| Crystal | System | Method | Remark | Result |
|---|---|---|---|---|
| aqueous In-As scission with HF as the etching species (In(OH)2(H2O)-AsH2 cluster for InAs) | extra explicit waters: 3, etchant: 1 M, path: new group binds to the metal first | ωB97M-V/SMD//B3LYP-D4 | this method missed its lab check; includes the metal's uptake of water; the metal may hold too few waters | electronic energy of the reactant complex relative to the separated reactants -101.0 kJ/mol; electronic energy of the first intermediate relative to the separated reactants (with the bond whole and a new group other than water on the metal) -53.5 kJ/mol; electronic energy of the second transition state relative to the separated reactants (3 H transfers) 16.4 kJ/mol; electronic energy of the second intermediate relative to the separated reactants (with the bond whole and a new group other than water on the metal) -42.1 kJ/mol; electronic energy of the third transition state relative to the separated reactants (In-As breaks) -22.3 kJ/mol; electronic energy of the product complex relative to the separated reactants -36.4 kJ/mol |
| the aqueous cleavage of the Si-Si bond of Si(SiH3)F2-SiH3 (a cluster model of silicon) by HF | 3 further explicit waters, etchant at 1 mol/L, associative path | ωB97M-V/SMD//B3LYP-D4 | this method missed its lab check | electronic energy of the reactant complex relative to the separated reactants -32.4 kJ/mol; electronic energy of the first transition state relative to the separated reactants (Si-F forms and H transfer) -25.1 kJ/mol; electronic energy of the intermediate relative to the separated reactants (adduct) -42.4 kJ/mol; electronic energy of the second transition state relative to the separated reactants (Si-Si breaks and 2 H transfers) 26.2 kJ/mol; electronic energy of the product complex relative to the separated reactants -153.3 kJ/mol |
| Si–O bond cleavage in SiF3-OGe(OH)3 (a cluster model of SiGe oxide) by aqueous OH⁻ | 3 added explicit waters, c(etchant) = 1 mol/L, along the associative path | ωB97M-V/SMD//B3LYP-D4 | this method missed its lab check | electronic energy of the reactant complex relative to the separated reactants -102.0 kJ/mol; electronic energy of the first transition state relative to the separated reactants (Si-O forms and H transfer) -93.6 kJ/mol; electronic energy of the first intermediate relative to the separated reactants (adduct) -179.2 kJ/mol; electronic energy of the second transition state relative to the separated reactants (Si-O forms) -139.1 kJ/mol; electronic energy of the second intermediate relative to the separated reactants (adduct) -148.7 kJ/mol; electronic energy of the third transition state relative to the separated reactants (3 H transfers) -107.9 kJ/mol |
| aqueous Ga-N scission with H2SO4 as the etching species (Ga(OH)2(H2O)-NHGa(OH)2(H2O) cluster for GaN) | pathway with the new ligand coordinating to the metal first, 3 additional explicit waters, preformed etchant complex at 1 mol/L | ωB97M-V/SMD//B3LYP-D4 | this method missed its lab check; includes the metal's uptake of water; the metal may hold too few waters; forms with a further bridge, which can be much lower, were left out | electronic energy of the reactant complex relative to the separated reactants -111.9 kJ/mol; electronic energy of the intermediate relative to the separated reactants (with the bond whole and a new group other than water on the metal) -149.1 kJ/mol; electronic energy of the second transition state relative to the separated reactants (Ga-N breaks) -73.0 kJ/mol; electronic energy of the product complex relative to the separated reactants -151.9 kJ/mol |
| Ge-H oxidation of GeH(GeH3)2-H (Ge cluster model) by Cl2(aq) | 3 further explicit waters, etchant at 1 mol/L | ωB97M-V/SMD//B3LYP-D4 | this method missed its lab check | electronic energy of the reactant complex relative to the separated reactants -9.4 kJ/mol; electronic energy of the product complex relative to the separated reactants -351.6 kJ/mol |
| the aqueous cleavage of the Si-N bond of Si(OH)2-NH in the ring Si(OH)2NH(SiH2NH)3 (a cluster model of silicon nitride) by HF with H3O⁺ | 3 further explicit waters, etchant at 1 mol/L, its parts already together, associative path | ωB97M-V/SMD//B3LYP-D4 | this method missed its lab check | electronic energy of the reactant complex relative to the separated reactants -65.2 kJ/mol; electronic energy of the first transition state relative to the separated reactants (Si-F forms and H transfer) -53.6 kJ/mol; electronic energy of the intermediate relative to the separated reactants (adduct) -109.1 kJ/mol; electronic energy of the second transition state relative to the separated reactants (Si-N breaks) -82.9 kJ/mol; electronic energy of the product complex relative to the separated reactants -140.7 kJ/mol |
| Si-O bond breaking by HF2⁻(aq) in SiO2 modeled as a Si(OSiH3)2F-OSiH3 cluster | 3 added explicit waters, c(etchant) = 1 mol/L, along the associative path | ωB97M-V/SMD//B3LYP-D4 | this method missed its lab check | electronic energy of the reactant complex relative to the separated reactants -43.5 kJ/mol; electronic energy of the first transition state relative to the separated reactants (Si-F forms) -39.0 kJ/mol; electronic energy of the first intermediate relative to the separated reactants (adduct) -64.5 kJ/mol; electronic energy of the second transition state relative to the separated reactants (Si-F forms and 3 H transfers) -28.4 kJ/mol; electronic energy of the second intermediate relative to the separated reactants (adduct) -70.0 kJ/mol; electronic energy of the third transition state relative to the separated reactants (Si-O breaks) -56.1 kJ/mol |
| the aqueous cleavage of the In-P bond of InCl2(H2O)-PH2 (a cluster model of InP) by HF | 3 further explicit waters, etchant at 1 mol/L, a path on which the metal first binds the new group | ωB97M-V/SMD//B3LYP-D4 | this method missed its lab check; includes the metal's uptake of water; the metal may hold too few waters | electronic energy of the reactant complex relative to the separated reactants -42.9 kJ/mol; electronic energy of the first transition state relative to the separated reactants (In-F forms and H transfer) -28.8 kJ/mol; electronic energy of the first intermediate relative to the separated reactants (with the bond whole and a new group other than water on the metal) -46.4 kJ/mol; electronic energy of the second transition state relative to the separated reactants (H transfer) 14.4 kJ/mol; electronic energy of the second intermediate relative to the separated reactants (with the bond whole and a new group other than water on the metal) -62.9 kJ/mol; electronic energy of the third transition state relative to the separated reactants (In-P breaks) -43.6 kJ/mol |